{"formula": "C49 titanium disilicide", "case": "(001) surface plane, 7.2 Å film", "xc": "SevenNet-l3i5 (machine-learned potential)", "γ_surf [J m⁻²]": 1.82}
{"formula": "GeSi2", "sg": "P3m1", "case": "neutral Si vacancy (site 1 of 8), 48-atom cell, Ge-rich", "xc": "DFT (PBEsol)", "remark": "doubtful", "formation enthalpy [eV]": 2.25}
{"formula": "wurtzite zinc sulphide", "case": "(112̄0) surface plane, 3.8 Å film", "xc": "DFT (PBEsol)", "electron affinity (EA) [eV]": 3.17, "measured": "ZnS (zincblende, F-43m): electron affinity = 3.9 eV"}
{"formula": "Li₃LaBi₂", "case": "film with its surfaces parallel to the (101̄0) planes, about 12 Å thick, with Ag for the outermost Li", "xc": "HSE06 hybrid DFT", "remark": "doubtful: the step to a band edge, which was taken from another method's bands, may not hold here", "electron affinity (EA) [eV]": 4.34}
{"formula": "MgCu2-type SrAl₂", "sg": "Fd3̄m", "case": "barium substitutional on strontium, 6.25% Ba", "xc": "PBE+D3", "near-Fermi-level density of states (DOS, window half-width ≈ 0.4 eV) [states/eV per atom]": 0.492}
{"formula": "AuBr (gold monobromide)", "sg": "P4₂/ncm", "case": "nanosheet, 5 layers", "xc": "PBE+D3(BJ)", "electron affinity (EA) [eV]": 3.74}
{"formula": "ordered Sn₀.₅Si₀.₅O₂", "sg": "C222₁", "xc": "DFT (PBEsol)", "remark": "doubtful", "direction-averaged hole mass mh (harmonic mean) [m0]": 3.795}
{"formula": "BiSbSe₃", "sg": "R3m", "case": "nanosheet, 3 layers", "xc": "PET-OMat-S+D3(BJ) (machine-learned potential)", "cleavage energy [J m⁻²]": 0.37}
{"formula": "MnGa₂Se₄ (manganese gallium selenide)", "sg": "I4̄2m", "case": "neutral hydrogen interstitial, 28-atom cell", "xc": "DFT (PBE)", "maximum host-atom displacement Δr_max [Å]": 0.247}
{"formula": "4H-gallium(II) selenide", "case": "nanosheet, 3 layers", "xc": "DFT-LDA", "IP [eV]": 5.53, "measured": "GaSe (phase not stated): ionisation energy = 5.4 eV"}
{"formula": "D0a Cu₃Al", "xc": "EAM (force field)", "remark": "doubtful: it relaxed to a cell whose proportions differ from the given one's by over 8%", "V/N [Å³ per atom]": 11.7}
{"formula": "2H-tin(IV) sulfide", "case": "nanosheet, 1 layer", "xc": "r2SCAN meta-GGA", "IP [eV]": 7.09, "measured": "SnS2 (P-3m1): ionisation energy = 6.44 eV (single crystal, 300 K, slight surface contamination, possible band bending, XPS)"}
{"formula": "ordered W₀.₅Mo₀.₅SeTe", "sg": "P6̄m2", "case": "neutral vacant tungsten site, 24-atom cell", "xc": "DFT (PBE)", "remark": "doubtful: the moment doesn't fit the electron count, so bands are partly filled on this k-mesh", "calculated HOMO-LUMO gap [eV]": 0.000}
{"formula": "ilmenite TiFeO3", "sg": "R-3", "case": "neutral Fe interstitial, 40-atom cell", "xc": "DFT (PBEsol)", "maximum host-atom displacement Δr_max [Å]": 0.402}
{"formula": "matlockite-type BaFCl", "sg": "P4/nmm", "case": "neutral hydrogen interstitial, 24-atom cell", "xc": "DFT (PBE)", "total spin moment per cell [Bohr magnetons]": 1}
{"formula": "baddeleyite-type hafnia", "case": "nitrogen substitutional on oxygen (3-fold site), 1 in 16", "xc": "DFT (PBE)", "total spin moment per cell [Bohr magnetons]": 1, "maximum local spin moment [Bohr magnetons]": 0.586}